First-principles data

r2SCAN+rVV10//rev-vdW-DF2 gives the dissociation of adsorbed H₂ into 2 H adatoms on Ru(0001) at a Cp coverage of 2.5 nm⁻² (1.59 nm² cell) (remark: not checked against measurements; an adsorbed state may be short-lived) a reaction energy at infinite separation of the adsorbed species of -1.14 eV.
RPBE//rev-vdW-DF2 gives MoO₂Br₂(ads) → MoO₂Br(ads) + Br(ads) on the Mo(110) surface (remark: this method puts whole depositions too far uphill) a reaction energy at infinite separation of the adsorbed species of -0.31 eV.
ωB97M-V//r2SCAN+rVV10 gives the reaction O-H* + CCTBA → O-Co2(CO)6(C6H10·H)* (CCTBA = dicobalt hexacarbonyl tert-butylacetylene) on amorphous SiO₂ film surface with an areal OH density of 4.1/nm² (1.45 nm² cell) (remark: not checked against measurements; its electronic state is in doubt; one patch of a glass that a learned potential made; the reference surface relaxed to a lower form; the slab has a lower form) an energy of the adsorbed products relative to the separated reactants of -0.64 eV.